Calculated properties

rev-vdW-DF2 gives MoCrTe$_{4}$ [#187] a near-Fermi-level density of states (DOS, window half-width ≈ 0.4 eV) of 0.395 states/eV per atom, a near-E$_{F}$ spin polarization of 41.19 % and a max. atomic spin moment m$_{s}$ of 2.308 μB.
GGA-PBEsol predicts that the $\mathrm{Ag_{Cu}}$ defect (site 1 of 7) in CaHfCu$_{7}$Hg$_{3}$ [#6] (with 14.3% silver) has a near-Fermi-level density of states (DOS, window half-width ≈ 0.4 eV) of 0.481 states/eV per atom.
PBE+D3(BJ) predicts that the neutral $\mathrm{Sc_{Se}}$ defect in Sc$_{3}$NSe$_{3}$ [#189] (supercell of 28 atoms) has a near-Fermi-level density of states (DOS, window half-width ≈ 0.4 eV) of 0.450 states/eV per atom.
GGA-PBEsol predicts that LuSc3S4 [Pm-3m] has a near-Fermi-level density of states (DOS, window half-width ≈ 0.4 eV) of 0.509 states/eV per atom.